DFT results

| Crystal | Space group | Case | Theory | Remark | Result |
|---|---|---|---|---|---|
| orthorhombic CuPd2Pt | Cmcm | - | PET-OMAD-S (machine-learned potential) | - | atomic volume 14 A^3/atom |
| MgCdZnSe3 | P3m1 | neutral Mg vacancy, 54-atom cell | PBEsol+SOC | doubtful: the moment doesn't fit the electron count, so bands are partly filled on this k-mesh | net magnetic moment of the simulation cell (spin only) 1.299 Bohr magnetons; maximum local spin moment 0.207 Bohr magnetons; largest magnitude of the atomic orbital moment μ_L 0.008 Bohr magnetons |
| monoclinic VZr2N2 | C2/m | - | BEEF-vdW | - | electronic DOS in a window of about ±0.2 eV centered on the Fermi energy 0.426 states/eV per atom |
| (11-20)-oriented hexagonal Y4SnC2Bi surface | P-6m2 | 3.6 Å film | r2SCAN+D3(BJ)-ATM | doubtful: it includes the strain energy of another functional's geometry | γ_surf 1.0 J m⁻² |
| In4SSe2Te3 | Cm | - | DFT-LDA | - | electronic DOS in a window of about ±0.4 eV centered on the Fermi energy 0.208 states/eV per atom |
| monoclinic Zn3CdMg4O8 | Pm | neutral Mg vacancy (V_Mg) (site 2 of 4), 32-atom cell, from the pure elements | DFT (PBEsol) | - | defect formation energy 8.2 eV |
| Ta2WRu9 | P4/mmm | neutral Ta-on-W antisite, 48-atom cell, from the pure elements | r2SCAN+SOC | doubtful: it includes the strain energy of another functional's geometry | defect formation energy -0.8 eV |
| ZrCoSi | Pnma | (001) surface, 17.6 Å film | HSE06 hybrid DFT | - | electronic DOS in a window of about ±0.2 eV centered on the Fermi energy 0.507 states/eV per atom |
| YSiTe3 | - | neutral Y vacancy in a sheet, 40-atom cell | HSE06 hybrid DFT | - | ionization potential (IP) 5.9 eV |
| monoclinic SnInAg | P2/m | - | DFT (PBEsol) | - | compression modulus 62 GPa |
| triclinic Ni5Ta | P-1 | - | DFT (PBEsol) | - | atomic volume 11 A^3/atom |
| β-CdAg2I4 | I-42m | - | HSE06 hybrid DFT | - | E_f -0.6 eV/atom |
| (001)-oriented monoclinic SnCdGe2O6 surface | C2/c | 10.5 Å film | HSE06 hybrid DFT | doubtful: it includes the strain energy of another functional's geometry | γ_surf 0.4 J m⁻² |
| (001)-oriented orthorhombic PtNbGe surface | Pnma | 7.5 Å film | r2SCAN meta-GGA | - | average nearest-neighbor distance 2.554 angstrom; geometric slab thickness excluding atomic radii 6.240 angstrom; minimum interatomic distance 2.446 angstrom |
| monoclinic Pb7S4Se3 | Cm | neutral Pb vacancy (V_Pb) (site 6 of 7), 42-atom cell | N12 | - | calculated widest band gap in the vicinity of the Fermi level 0.702 eV; calculated energy gap between occupied and unoccupied states 0.000 eV |
| Mg3TiRh4 | R-3m | (10-10) surface, 6.3 Å film | mBEEF | doubtful: it includes the strain energy of another functional's geometry | γ_surf 2.0 J m⁻² |